DFT results

Compound & Case & Method & R(Si-Si) in the transition-state geometry, new bond [Å] & Distance between Si and H at the transition state, the shorter of two bonds the reaction forms [Å] & TS bond distance Si-H, longer of the two bonds formed in the reaction [Å] & TS bond length of the Si–Si bond that is cleaved [Å] & TS bond length of the shorter of the two Si–H bonds that are cleaved [Å] & TS bond length of the longer of the two Si–H bonds that are cleaved [Å] \\
\hline
H-covered Si(001)-2×1, strained by +3.0% in its plane & reaction Si3H8(g) + H* → SiH3* + Si2H6(g) (exchange with a surface group; the molecule's Si atom gives one of its own H atoms to the leaving group, and takes the surface's) at a surface Si atom, 2.51 nm² cell & r2SCAN+rVV10 & 2.92 & 1.54 & 2.08 & 2.73 & 1.52 & 1.90 \\